crystal, system, theory, remark, "vertical transition level relative to the valence band maximum of Si₀.₇₅Ge₀.₂₅, q = +1 → 0 [eV]", energy gained by relaxing the defect in charge state 0 from the geometry of charge state +1 [eV], ΔQ = (Σ m_i ΔR_i²)^½ between charge states +1 and 0 [amu^½ Å]
"near-interface Si vacancy, HfO₂/SiO₂ on (001) Si₀.₇₅Ge₀.₂₅ strained to the Si lattice", "3.1 Å deep in Si₀.₇₅Ge₀.₂₅, measured from interface 4 (lower (001) face of Si₀.₇₅Ge₀.₂₅ against SiO₂), 2 Ge + 2 Si neighbours", DFT-HSE06, one site in one model; one charge is only metastable; a nearby site is lower; a lower state of another sort isn't counted; not converged with the cell's size; this method missed its lab check, 0.19, 0.23, 7.5